Calculated properties

## SiO2/Si(110) interface, Si atom (bonded to 1 O at 1.67 Å and 3 Si at 2.32 to 2.35 Å; 4.1 Å from the defect's centre; 1.0 Å into the Si from the interface) at a Si vacancy (charge 0; 1.0 Å into the Si from the interface) in a stack
HSE06 results
remark: one small model of the interface; atoms move off their sites
IAO partial charge on Si in the ground state: 0.47 e

## vacuum-separated HfO2 (011) slab containing 5 cation layers and constructed from the monoclinic structure (space group P21/c), bare
HSE06 on r2SCAN+rVV10 geometries results
remark: not checked against measurements; the k-mesh can miss a band edge
depth of the valence band maximum below the higher of the two surface vacuum levels: 7.29 eV
ionization energy of the surface with the lower vacuum level: 6.67 eV
electron affinity (EA) at the higher-vacuum-level face: 2.28 eV
electron affinity relative to the lower of the film's two vacuum levels: 1.66 eV
calculated E_gap (counting any surface states): 5.01 eV

## amorphous In-Ga-Zn-O (In:Ga:Zn = 2:1:1), In atom (bonded to 5 O at 2.08 to 2.18 Å), defect-free, quenched sample 3
HSE06 on r2SCAN geometries results
remark: such values missed their lab check, which had only other elements; a learned potential made the glass
¹¹⁵In NQCC (C_Q): -154 MHz

## bare Mo(110), reaction HfCl4 → HfCl4* (between the inhibitors) at a full inhibitor layer of trimethoxy(propyl)silane (bound by Si(nPr)(OMe)3 → SiC5H13O2* + CH2O* + ½ H2; 2.0 per nm²), less one molecule per cell,, 1.54 nm² cell, gas at 10 Pa
transition-state theory on optB88-vdW//r2SCAN+rVV10 results
remark: not checked against measurements; from a constrained structure, not a true saddle; the top may be a constrained point on the way into the layer; with estimated vibrations
base-10 logarithm of the per-site net rate in s⁻¹ at 150 °C, assuming no competing reactions: -8.6
base-10 logarithm of the per-site net rate in s⁻¹ at 250 °C, assuming no competing reactions: -4.4
base-10 logarithm of the per-site net rate in s⁻¹ at 350 °C, assuming no competing reactions: -1.5